Simulation summary

At the LDA level, Sn3GeO8 [P2/m, no. 10] shows a calculated band gap of 0.50 eV.
At the r²SCAN level, wurtzite ZnS [P63mc] shows a calculated band gap of 2.78 eV. In the lab, ZnS (P63mc) shows a band gap of 3.91 eV (2H, 2 K, gap at Gamma).